Calculated properties

orthorhombic In1 N3 Sc1 Y1 in Imm2, no. 44 by r²SCAN → ΔHf -1.4 eV atom⁻¹
monoclinic K1 Na1 S2 Zn1 in C2/c, no. 15 by optPBE-vdW → harmonic mean of the directional hole effective masses 1.025 m0
GeSi9 in Imm2 by HSE → calculated smallest direct gap 1.385 eV
monoclinic As4 Se5 in P21/m, no. 11, at 1.5 GPa by r2SCAN+D3(BJ) (remark: without LO-TO splitting) → ω_max(Γ) 258 cm⁻¹
rhombohedral Ca1 N2 Zr1 in R-3m, no. 166, at 8 GPa by r²SCAN → calculated smallest direct gap 1.382 eV
BaPt4In in F-43m by LDA → atomic volume 19 Å³/atom
hexagonal Mg2 O3 Zn1 in P-6m2, no. 187, +2% biaxial strain in the (0001) plane, other dimensions held by evGW@r2SCAN → calculated band-gap energy 4.7 eV
hexagonal Si2 Ta1 W1 in P-6m2, no. 187 by PET-OMAD-S (machine-learned potential) → G_VRH 66.04 GPa, Young's modulus E in the Hill approximation 178.2 GPa, second-order elastic constant C11 213.1 GPa, second-order elastic constant C12 162.8 GPa, second-order elastic constant C13 204.6 GPa, second-order elastic constant C33 315.0 GPa
orthorhombic Cd2 Hg2 S5 Zn1 in Imm2, no. 44 by PET-OMat-S (machine-learned potential) → G_VRH 18.79 GPa, Young's modulus E in the Hill approximation 50.55 GPa, Poisson's ratio (Voigt–Reuss–Hill average) 0.345, speed of sound (longitudinal, polycrystalline) 3.760 km s⁻¹, isotropic aggregate VS 1.829 km s⁻¹, Debye characteristic temperature from elastic data 208.8 K
tetragonal Ga2 Mn2 Y1 in I4/mmm, no. 139 by GGA-PBEsol (remark: not the ground state) → magnetic moment 0.9 μB/atom
K3Zn2F7 in I4/mmm, +1.6% biaxial strain in the (100) plane by r2SCAN50 → calculated smallest direct gap 11.95 eV
AlVO4 in Cmcm, on the lattice of ScVO4 by HISS+SOC → calculated band-gap energy 5.0 eV
tetragonal Cd1 Ni5 in P4/mmm, no. 123 by r²SCAN → density of states within about 0.2 eV of the Fermi energy 1.112 states/eV per atom, spin polarization P close to the Fermi level -72.78 %, max. atomic spin moment ms 0.830 μB
tetragonal Au1 C1 Mn1 Sc2 in P4/mmm, no. 123, at 6 GPa by r²SCAN (remark: not the ground state) → relative volume change -4.505 %
tetragonal Al1 I4 Na1 in I-4, no. 82 by r²SCAN (remark: doubtful) → harmonic mean of the directional hole effective masses 2.179 m0
monoclinic Al5 As2 Sb3 in Cm, no. 8, +2.25% biaxial strain in the (001) plane, other dimensions held by r²SCAN → frequency of the lowest Γ-point optical mode (negative values denote imaginary frequencies) 67.13 cm⁻¹